formula; space group; system; method; calculated VBM–CBM gap [eV]; experiment
Ti2NbSi6; C222; (001) surface, 19.7 Å film; DFT-LDA; 0.00; -
Cs2BrClF12; R-3; -; r2SCAN+rVV10; 3.87; -
ordered Si0.5Ge0.5(010); P21/m; H-passivated thin film, t = 5.9 Å; LAK; 2.07; Si0.5Ge0.5 (alloy, amorphous): optical gap = 1.45 eV (film, hydrogenated a-Si,Ge:H, about 50 at.% Ge, glow discharge, Tauc plot)
In5AsSb4; R-3m; -; HSE06 hybrid DFT; 0.00; -